Computed values

| Formula | Symmetry | System | Functional | Result |
|---|---|---|---|---|
| Nb$_{3}$Ge$_{2}$ | P4/mbm | - | DFT (PBEsol) | density of states N(E) averaged over approximately E$_{F}$ ± 0.2 eV 0.625 states/eV per atom |
| Ti3Ru2Fe | P4/mmm | at 6 GPa | DFT (r2SCAN) | density of states N(E) averaged over approximately E$_{F}$ ± 0.2 eV 0.238 states/eV per atom |
| Y$_{2}$Ru$_{3}$Cu | R$\bar{3}$m | +1.2% biaxial strain in the (0001) plane | WC | density of states N(E) averaged over approximately E$_{F}$ ± 0.2 eV 1.122 states/eV per atom |
| AuCu2Hg | I-4m2 | - | hybrid DFT (HSE06) | density of states N(E) averaged over approximately E$_{F}$ ± 0.2 eV 0.235 states/eV per atom; Fermi-surface average of v$_{F}$ 14.62 10⁵ m/s |
| RuPdP | F$\bar{4}$3m | - | AM05 | density of states N(E) averaged over approximately E$_{F}$ ± 0.2 eV 0.384 states/eV per atom; Fermi-surface average of v$_{F}$ 7.324 10⁵ m/s |
| Ca$_{3}$ScNSb$_{2}$ | Immm | +0.5% uniaxial strain along [010] | BEEF-vdW | density of states N(E) averaged over approximately E$_{F}$ ± 0.2 eV 0.031 states/eV per atom; E(ε) − E(0) 0.201 meV/atom; uniaxial normal stress (compression negative) 0.546 GPa |
| titanium (Ti) | R$\bar{3}$m | -1.6% uniaxial strain along [1-100] | AM05 | density of states N(E) averaged over approximately E$_{F}$ ± 0.2 eV 1.276 states/eV per atom; Fermi-surface average of v$_{F}$ 2.668 10⁵ m/s |
| LaMnIn5 | P4/mmm | +0.5% biaxial strain in the (100) plane | rMS-RPBEl | density of states N(E) averaged over approximately E$_{F}$ ± 0.2 eV 0.543 states/eV per atom; spin polarization ratio near the Fermi energy -16.71 %; maximum site-projected spin moment 3.389 μB |
| Li$_{3}$LuBi$_{2}$ | P$\bar{3}$m1 | - | DFT (r2SCAN) | density of states N(E) averaged over approximately E$_{F}$ ± 0.2 eV 0.045 states/eV per atom |
| tantalum ditelluride (TaTe$_{2}$) | R$\bar{3}$m | - | r2SCAN+D3(BJ) | density of states N(E) averaged over approximately E$_{F}$ ± 0.2 eV 0.587 states/eV per atom; isotropic shear modulus μ (Hill approximation) 23.97 GPa; isotropic Young's modulus in the Voigt–Reuss–Hill (VRH) scheme 58.51 GPa; C$_{11}$ 106.3 GPa; C$_{12}$ 20.29 GPa; C$_{13}$ 12.52 GPa |
| SnZn4Se5 | I4/mmm | at 10 GPa | hybrid DFT (HSE06) | density of states N(E) averaged over approximately E$_{F}$ ± 0.2 eV 0.145 states/eV per atom |
| Mo$_{2}$Ir | Cmcm | on the lattice of Fe2Ir | N12 | density of states N(E) averaged over approximately E$_{F}$ ± 0.2 eV 0.696 states/eV per atom |